Calculated properties

Q: What does r2SCAN meta-GGA give for interstitial H in amorphous InGaZnO4 (168-atom sample no. 4, Fermi level at the conduction band minimum, against ½H2) (remark: a learned potential made the glass; not checked against measurements; the trap may ionise in a larger cell; includes a lasting rearrangement of the glass)?
A: The formation energy of a hydroxyl with two nearby trapped electrons at the most stable site in charge state -1 is 0.34 eV.